First-principles data

- monoclinic Cr₂InNa₂S₆ in #12, (131) slab, slab: large: r2SCAN adsorption energy of H by r2SCAN -0.84 eV, adsorption energy of OH by r2SCAN 0.63 eV, adsorption energy of H less that of OH by r2SCAN -1.47 eV
- trigonal Pd₉B in #162, (0001) slab, slab: large: r2SCAN adsorption energy of H by r2SCAN -0.77 eV, adsorption energy of O by r2SCAN 0.91 eV, adsorption energy of H less that of O by r2SCAN -1.68 eV
- inverse Heusler CoFe₂Ge, (110) slab, slab: large: r2SCAN adsorption energy of H by r2SCAN -0.79 eV, adsorption energy of S by r2SCAN -2.40 eV, adsorption energy of H less that of S by r2SCAN 1.61 eV
- cubic Zn₃Co₈Ge₅ in #221, (110) slab, slab: large: r2SCAN adsorption energy of H by r2SCAN -0.65 eV